Simulation summary

compound & system & method & remark & dTS(Si-Cl), breaking bond [Å] & absolute value of the transition-state imaginary frequency, frozen slab [cm^-1] & net Bader charge of the adsorbate at the transition state [e] & ΔZPE‡ (forward) [eV] \\
\hline
reaction Si2Cl6* → SiCl2SiCl3* + Cl* on Si-terminated IrSi(011) (axes b < a < c) precovered with 2.5 CH2CHCH2 per nm² & slab area 1.57 × 10⁻¹⁴ cm² per cell & rev-vdW-DF2 & the barrier may be too high, as the path starts above the reactants' lowest state & 2.13 & 98 & -0.30 & -0.03 \\
SiH3Cl* → SiH3* + Cl* on Co/Si-terminated CoSi(100) with 1.9 EtCp/nm² preadsorbed & slab area 1.56 × 10⁻¹⁴ cm² per cell & rev-vdW-DF2 & - & 2.93 & 77 & -0.43 & -0.01 \\
breakup of surface-bound SiCl2 into an adsorbed SiCl fragment and one chlorine adatom on the scandium/silicon-terminated (010) face of ScSi (c the shortest axis, b the longest) & - & rev-vdW-DF2 & the saddle is mainly another motion than the bond's breaking & 2.60 & 39 & -1.49 & -0.01 \\
the reaction Si2Cl6* → SiCl2SiCl3* + Cl* on Ni/Si-terminated NiSi(111) precovered with 1.7 CH2CHCH2 per nm² & 1.16 nm² cell & rev-vdW-DF2 & - & 2.23 & 128 & -0.31 & -0.03 \\